Simulation summary

r2SCAN+U gives CoNdB5O10 [P21/c, #14] a mean Bader charge (Nd) of 2.33 e, a mean Bader charge (Co) of 1.46 e, a mean Bader charge (B) of 2.43 e and a mean Bader charge (O) of -1.59 e.

r²SCAN gives MgSc4O [C2/c, #15] an electrons per atom (filled shells, Sc 3d) of 1.9, a band centre from the Fermi level (filled shells, Sc 3d) of -0.99 eV, an electrons per atom (filled shells, O 2p) of 5.0 and a band centre from the Fermi level (filled shells, O 2p) of -6.38 eV.